DFT results

compound & space group & system & theory & remark & result \\
\hline
Al2La & Fd-3m & stoichiometric crystal & r²SCAN + transition-state theory with r²SCAN vibrations & this method missed its lab check on diffusion in compounds; a lower path may exist & local Arrhenius slope −k$_B$ ∂ln D/∂(1/T) at 300 °C for net-transport, non-tracer D of whole formula units 2.30 eV; common logarithm of the net-transport formula-unit diffusivity (not a tracer diffusivity) in cm²/s at 100 °C -32.8; common logarithm of the net-transport formula-unit diffusivity (not a tracer diffusivity) in cm²/s at 300 °C -21.9; common logarithm of the net-transport formula-unit diffusivity (not a tracer diffusivity) in cm²/s at 400 °C -18.9; D$_0$ for net transport of whole formula units (not tracer) 0.02 cm²/s; activation volume describing the pressure dependence of the net-transport, non-tracer diffusivity of entire formula units 0.96 atomic volumes \\
Al2Lu & Fd-3m & 0.2 at.% excess Lu & RPBE + transition-state theory with r²SCAN vibrations & the same calculation in r2SCAN missed its lab check on diffusion in compounds; a lower path may exist & local Arrhenius slope −k$_B$ ∂ln D/∂(1/T) at 300 °C for net-transport, non-tracer D of whole formula units 1.71 eV; common logarithm of the net-transport formula-unit diffusivity (not a tracer diffusivity) in cm²/s at 100 °C -27.1; common logarithm of the net-transport formula-unit diffusivity (not a tracer diffusivity) in cm²/s at 300 °C -19.0; common logarithm of the net-transport formula-unit diffusivity (not a tracer diffusivity) in cm²/s at 400 °C -16.8 \\